Calculated properties

According to RPBE//r2SCAN+rVV10, the removal of one surface atom as SiF3(g) on F/4H-SiC(11-20) at 18.6 F per nm², starting from the bare surface (A = 1.07 nm² per surface cell) (remark: not checked against measurements; a rebuilt layer, which a real surface needn't reach; an upper bound) has a removal energy (at the easiest site found, with any ligands taken from the surface) of 2.46 eV.

According to RPBE//r2SCAN+rVV10, the removal of one surface atom as GeCl(g) on Cl-terminated Ge(111) with one Cl per top-layer Ge atom (A = 1.25 nm² per surface cell) (remark: not checked against measurements; an upper bound) has a removal energy (at the easiest site found, with any ligands taken from the surface) of 2.79 eV.

According to RPBE//r2SCAN+rVV10, the removal of one surface atom as Zr(g) on initially bare ZrN(100) after substitution of 2.4 N per nm², each by 2 O (A = 0.84 nm² per surface cell) (remark: not checked against measurements; a rebuilt layer, which a real surface needn't reach; an upper bound) has a removal energy (at the easiest site found, with any ligands taken from the surface) of 7.15 eV.